First-principles data

## tetragonal NaTaSO2 (P4/mmm), biaxially strained by -2% in the (110) plane
LDA results
remark: doubtful
directionally averaged hole effective mass (harmonic mean): 0.221 m_e

## LiScBr4 (Cmmm)
LDA results
directionally averaged hole effective mass (harmonic mean): 1.174 m_e

## CdMnTi2O6 (R3)
RPBE results
computed Eg: 1.68 eV

## hexagonal ZrMoTe4 (P-6m2)
rev-vdW-DF2 results
V/N: 27.5 Å^3/atom

## cubic perovskite strontium hafnate, at a pressure of 9 GPa
rSCAN results
V/N: 13.2 Å^3/atom

## monoclinic LuScAl2O6 (P2_1/c)
PBEsol results
effective mass of electrons: 0.41 m_e

## rhombohedral Ba2LaRuO6 (R-3)
PBEsol results
formation enthalpy: -2.47 eV/atom

## W (Im-3m)
r2SCAN results
C44: 152.0 GPa
Voigt-Reuss-Hill Poisson ratio ν_VRH: 0.286
polycrystalline longitudinal elastic wave velocity vl: 5.278 km s⁻¹
isotropic aggregate VS: 2.887 km s⁻¹
elastic-constant Debye temperature TD: 380.6 K
experiment: C44 151.4 GPa (cubic, single crystal, 293 K), Poisson's ratio 0.28 (wire), longitudinal speed of sound 5220 m/s (298 K, annealed), transverse speed of sound 2870 m/s (bcc), Debye temperature 400 K (bcc)

## monoclinic Mg2CdCaTe4 (Cm)
PW91 results
remark: doubtful
directionally averaged hole effective mass (harmonic mean): 0.619 m_e

## tetragonal CuSnO2 (P4/nmm)
PBE+D3(BJ) results
formation enthalpy: -0.84 eV/atom

## trigonal Mo2S2SeTe (P3m1), -1% uniaxial strain parallel to [11-20]
PBE+D3(BJ) results
average Poisson strain: 0.177 %

## monoclinic In2AlAsSb2 (Cm)
SevenNet-0 (machine-learned potential) results
formation enthalpy: -0.20 eV/atom